Calculated properties

CdFeOS (R3m), -1.5% uniaxial strain along [0001] by DFT-PBEsol => net magnetic moment μ 0.94 μB per atom
FeCoPdCu (Pmmm), +3% biaxial strain in the (001) plane by DFT-PBEsol => net magnetic moment μ 1.25 μB per atom
lepidocrocite (HFeO$_2$) (Cmcm, no. 63), at 10 GPa by WC (remark: not the ground state) => net magnetic moment μ 0.93 μB per atom
rhombohedral LiCrSSe (R3m, no. 160) by mBJ => net magnetic moment μ 0.75 μB per atom
CaTlVO4 (P212121) by DFT-r2SCAN => net magnetic moment μ 0.00 μB per atom
rhombohedral V$_3$MoO$_6$ (R3, no. 146), +1.6% biaxial strain in the (0001) plane by DFT-r2SCAN (remark: doubtful) => net magnetic moment μ 0.30 μB per atom
orthorhombic CuAgGeO$_3$ (Pmm2, no. 25) by DFT-PBE => net magnetic moment μ 0.02 μB per atom
CoAuCu (P3m1), at 10 GPa by PW91 => net magnetic moment μ 0.00 μB per atom